Q: What does rev-vdW-DF2 give for SiH2N(CH3)2 adsorbed on the W(110) surface?
A: The minimum bond length from adsorbed-species nitrogen to surface tungsten is 2.28 Å, the minimum bond length from adsorbed-species silicon to surface tungsten is 2.52 Å, the minimum bond length from adsorbed-species hydrogen to surface tungsten is 1.86 Å, the d_C–N of the adsorbed species is 1.48 Å, the d_N–Si of the adsorbed species is 1.87 Å and the maximum Si-H bond length within the adsorbate is 1.69 Å.